Ni6CuInAu4 (Pmm2) by r²SCAN (remark: doubtful: it includes the strain energy of another functional's geometry) → formation energy from the elements 0.13 eV atom⁻¹
FeRu₃ (P6₃/mmc) by RPBE (remark: doubtful: it includes the strain energy of another functional's geometry) → formation energy from the elements 0.12 eV atom⁻¹